Calculated properties

When Ir replacing Si in 4H-SiC (P6₃mc, #186) (4H polytype, charge 0, spin 1/2, on the hexagonal site of Si, about Cs symmetry, nucleus: Ir with 4 C at 1.99 to 2.05 Å, part of the defect and with the most spin) is calculated with hybrid DFT (HSE06) (remark: transition-metal guests' couplings missed their lab check; much of the isotropic part may be the PAW potential's error; the PAW potential made test molecules' isotropic parts too large; the orbital term is left out, and may be large; the isotropic part lacks core polarization; in a test radical the isotropic part was over 25% off the all-electron value), the isotropic ¹⁹³Ir hyperfine coupling a is -34.3 MHz.